Calculated properties

crystal	space group	functional	result
Mn4ZnCu3O12	Im-3	r2SCAN	Curie point 224 K; T_MF 319 K; T_CW -259 K; width of the magnon spectrum 277 meV
RbCuNb3Cl9	P-1	r2SCAN shifted to the HSE06 gap	index of refraction at 39° to the b-axis for a wavelength of 589 nm 1.55; principal refractive index at 589 nm (axis inclined 39° to c) 1.63; index of refraction at 52° to the b-axis for a wavelength of 589 nm 1.72
Sb2Se	P21/m	r2SCAN+rVV10	Im ε_inter at ħω = 3 eV 18; Im ε_inter at ħω = 5 eV 8.2
YSc2Ni9	R-3m	r2SCAN	V/N 13.3 Å^3/atom
Y6Pb8OF32	R-3	r2SCAN with spin–orbit coupling	magnitude of the valence-band spin splitting 0.00 meV; α (VB spin splitting) 0.00 eV Å; spin splitting of the conduction band 0.00 meV; spin-splitting coefficient α_CB 0.00 eV Å
AgLaTeSe	R-3m	r2SCAN+rVV10 shifted to the HSE06 gap	long-wavelength refractive index 2.84; high-frequency relative permittivity 8.08; refractive index at 589 nm 3.22; birefringence in the long-wavelength limit 0.055; optical anisotropy Δn (589 nm) 0.116; photon energy at which the direct absorption coefficient reaches 1 μm⁻¹ 2.43 eV
SrMn3(PO4)3	Imma	r2SCAN+U	B/G 2.14; longitudinal elastic wave velocity (v_l) 6.78 km s⁻¹; shear-wave speed c_s 3.64 km s⁻¹; v_m 4.07 km s⁻¹; Debye temperature θ_D 521 K; minimum lattice contribution to the thermal conductivity 1.5 W/mK
Zn2Pd3Mg3	Immm	r2SCAN	bulk modulus K 102 GPa
RhNi2Mn	I-4m2	r2SCAN	DOS at E_F 1.01 per eV per atom
AgSbF4	I41md	r2SCAN	electron effective mass m* 1.50 m₀
NH4Te2·NH3	P1	r2SCAN+rVV10	λ at the reflectance dip 680 nm; reflectance R(λ_dip) 13 %
NbZrY2N4	P2/m	r2SCAN	bare Drude plasma energy 5.22 eV; minimum Drude plasma frequency over polarization directions 4.73 eV; energy of the lowest-lying plasmon 2.52 eV; width of the transparency window above the plasmon 0.00 eV; −Re(ε)/Im(ε) at a wavelength of 633 nm 1.3; solar-weighted absorptance of an optically thick sample 36 %
LiTlNpCl6	P-31c	r2SCAN+rVV10	conduction-band effective mass parallel to the ab plane 22 m₀; effective electron mass in the c direction 43 m₀
Zn7IrLa2	P-4m2	r2SCAN	computed VBM–CBM gap 0.00 eV
Ga4PdRhSc2	Amm2	r2SCAN	computed VBM–CBM gap 0.00 eV
Ru6VNb5	Immm	r2SCAN	⟨V_Bader⟩(Nb) 13.3 Å³; ⟨V_Bader⟩(V) 9.2 Å³; ⟨V_Bader⟩(Ru) 18.0 Å³
SnGaBa2As	P21/m	r2SCAN+rVV10	d_NN(Ga–As) 2.38 Å; d_NN(Ga–Sn) 2.71 Å; d_NN(Ba–As) 3.13 Å
CaZnAl	C2/m	r2SCAN	G 37.0 GPa; Young's modulus E 90.1 GPa; Poisson's coefficient ν 0.22; theoretical density 3.41 g/cc; bulk modulus of elasticity 52.9 GPa; universal anisotropic index 0.38
RuCoZr2	P4/mmm	r2SCAN	E_form -0.51 eV atom⁻¹
Hg2La	P6/mmm	r2SCAN	partial DOS of La 5d states at E_F per eV and La atom 1.13; partial DOS of La 4f states at E_F per eV and La atom 0.16; partial DOS of Hg 5d states at E_F per eV and Hg atom 0.020
ScCdLiF6	P-31c	r2SCAN shifted to the HSE06 gap	long-wavelength refractive index 1.50; high-frequency relative permittivity 2.25; refractive index at 589 nm 1.51; birefringence in the long-wavelength limit 0.016; optical anisotropy Δn (589 nm) 0.016; Abbe number 78
Cd(BF4)Br	C2/m	r2SCAN+rVV10 shifted to the HSE06 gap	RI at 589 nm (along b) 1.55; refractive index along a* (λ = 589 nm) 1.65; refractive index for 589 nm light polarised parallel to the c-axis 1.71
Yb2Te5O13	P-1	r2SCAN+rVV10	d_NN(Te–O) 1.86 Å; d_NN(Yb–O) 2.16 Å
CaLiRb2Br5	Cmc21	r2SCAN+rVV10	electron effective mass along the a axis 0.44 m₀; effective electron mass in the c direction 1.0 m₀; effective mass of electrons along the crystallographic b axis 5.7 m₀